Simulation summary

PET-OMAD-S (machine-learned potential) predicts that HfZrN2 [P4/mmm] has a stiffness matrix element C44 of 106.2 GPa, a Poisson's ratio (Voigt–Reuss–Hill average) of 0.260, a polycrystalline longitudinal elastic wave velocity vl of 6.483 km s⁻¹, a S-wave velocity of the polycrystalline material of 3.691 km s⁻¹ and a Debye characteristic temperature from elastic data of 540.1 K.
SevenNet-l3i5+D3(BJ) (machine-learned potential) gives In4Se3S [P3m1] a stiffness matrix element C44 of 7.38 GPa.